Calculated properties

Q: What does DD-RSH-CAM give for Be at the Hf position in polar orthorhombic hafnium oxide in Pca2_1 (remark: this charge state isn't settled)?
A: The d_min(Be–O), q = +2 is 1.61 Å, the displacement of Be from the lattice site in charge state +2 is 0.95 Å, the d_min(Be–O), q = +1 is 1.58 Å, the displacement of Be from the lattice site in charge state +1 is 1.00 Å, the d_min(Be–O), q = 0 is 1.61 Å and the displacement of Be from the lattice site in charge state 0 is 0.82 Å.

Q: What does ωB97M-V//r2SCAN+rVV10 give for the reaction Ti* + 4 HCOOH(g) → Ti vacancy holding 4 H + Ti(HCOO)4(g) at a top Ti atom (originally bonded to 5 O) on bare rutile-phase TiO2(110) slab (simulation cell with a 1.15 nm² cross-section parallel to the surface) (remark: r2SCAN+rVV10 missed its lab check on which materials etch; sensitive to the slab's thickness)?
A: The overall reaction energy, normalized per atom removed is -0.91 eV.

Q: What does harmonic transition-state theory on optB88-vdW//rev-vdW-DF2 give for the reaction CHC* → CH* + C* on Rh(211) (remark: the same calculation in rev-vdW-DF2 missed its lab check on barriers)?
A: The log10 of the forward rate coefficient in s⁻¹ at 200 °C is -2.4, the log10 of the forward rate coefficient in s⁻¹ at 300 °C is 0.3, the log10 of the forward rate coefficient in s⁻¹ at 400 °C is 2.3 and the log10 of the backward rate constant in site⁻¹ s⁻¹ at 300 °C and unit coverages is 0.7.

Q: What does scalar-relativistic r2SCAN give for an isolated pair of neutral C and Si atoms (lowest electronic state found, classical scattering by the repulsive part of the potential, C striking Si at rest, by laboratory energy) (remark: not checked against measurements)?
A: The stopping cross section due to elastic nuclear collisions at 143 eV is 108 eV Å², the stopping cross section due to elastic nuclear collisions at 428 eV is 161 eV Å², the stopping cross section due to elastic nuclear collisions at 1428 eV is 224 eV Å² and the stopping cross section due to elastic nuclear collisions at 4283 eV is 243 eV Å².